Calculated properties

1. HCl-modified AlN(0001) (2.0 HCl adsorbed per nm², top Al initially 75% NH<sub>2</sub>-capped and 25% NH<sub>3</sub>-capped), surface area of 1.00 nm² per cell: r²SCAN+rVV10 (remark: a rebuilt layer, which a real surface needn't reach; the polar slab has an unscreened field) mean Bader charge (added Cl held by hydrogen bonds alone) -0.79 e
2. initially clean Mo(211) after adsorption of 16.5 Br atoms per nm², surface area of 0.97 nm² per cell: r²SCAN+rVV10 (remark: a rebuilt layer, which a real surface needn't reach; r2SCAN+rVV10's magnetism here may be an artefact) Q<sub>Bader</sub> (mean) of added Br bound to 2 Mo -0.48 e, mean Br-Mo bond length for added bromine bonded to 2 Mo 2.620 Å